Computed values

Within r²SCAN, TmPdZn in P-62m is found to have a room-temperature resistivity of 53 μΩ cm.
intermetallic CaIn₂ in P6₃/mmc, No. 194 was studied in r²SCAN, where its room-temperature resistivity equals 31 μΩ cm.
In₅Bi₂Te (indium bismuth telluride) in Cm, No. 8 was studied in r²SCAN, where its room-temperature resistivity equals 54 μΩ cm.
Within PBEsol, Ti₂Rh₆H (titanium rhodium hydride) in Fm3̄m, No. 225 is found to have a room-temperature resistivity of 9 μΩ cm.
Within r²SCAN, intermetallic ThMgCd₄ in P6/mmm, No. 191 is found to have a room-temperature resistivity of 23 μΩ cm.
Within PBEsol, Ba₃Cu₃Si₂ (barium copper silicide) in R3̄m, No. 166 is found to have a room-temperature resistivity of 65 μΩ cm.
Within r²SCAN, As1 S3 Sc6 in P2₁/m, No. 11 is found to have a room-temperature resistivity of 148 μΩ cm.
Zr3HgO in Cmcm was studied in r²SCAN, where its room-temperature resistivity equals 56 μΩ cm.
Within r²SCAN, WAs₂ (tungsten arsenide) in C2/m, No. 12 is found to have a room-temperature resistivity of 66 μΩ cm.
Tb₂PdSb₄ (terbium palladium antimonide) in P4̄m2, No. 115 was studied in r²SCAN, where its room-temperature resistivity equals 35 μΩ cm.
Within PBEsol, Hf₂NbTe₂ (hafnium niobium telluride) in I4/mmm, No. 139 is found to have a room-temperature resistivity of 29 μΩ cm.
In the lab, CuAl (C2/m) shows a resistivity of 11.4 μΩ cm. η2-CuAl in C2/m, No. 12 was studied in PBEsol, where its room-temperature resistivity equals 5 μΩ cm.
CaCuAs₂ (calcium copper arsenide) in Pnma, No. 62 was studied in r²SCAN, where its room-temperature resistivity equals 61 μΩ cm.
Within PBEsol, YZrN₂ (yttrium zirconium nitride) in R3̄m, No. 166 is found to have a room-temperature resistivity of 12 μΩ cm.
Within r²SCAN, Ge1 N1 Ti2 in P6₃/mmc, No. 194 is found to have a room-temperature resistivity of 19 μΩ cm.
Cs2PdAg2 in Immm was studied in r²SCAN, where its room-temperature resistivity equals 37 μΩ cm.
Sb1 Sc5 Te4 in R3̄m, No. 166 was studied in r²SCAN, where its room-temperature resistivity equals 42 μΩ cm.
Cu3Ga in P63/mmc was studied in r²SCAN, where its room-temperature resistivity equals 5 μΩ cm.
Within PBEsol, intermetallic Sc₅Ni₂Al₃ in Cmcm, No. 63 is found to have a room-temperature resistivity of 91 μΩ cm.
Within r²SCAN, intermetallic Ho₃Ni₆Al₂ in Im3̄m, No. 229 is found to have a room-temperature resistivity of 61 μΩ cm.
Sc₅Zr₃N₈ (scandium zirconium nitride) in R3̄m, No. 166 was studied in PBEsol, where its room-temperature resistivity equals 11 μΩ cm.
Within r²SCAN, Hf₂Nb₂C₃ (hafnium niobium carbide) in C2/m, No. 12 is found to have a room-temperature resistivity of 21 μΩ cm.
Within PBEsol, YSc₂O₄ (yttrium scandium oxide) in Cmcm, No. 63 is found to have a room-temperature resistivity of 48 μΩ cm.
Hf4GaGe in I422 was studied in r²SCAN, where its room-temperature resistivity equals 31 μΩ cm.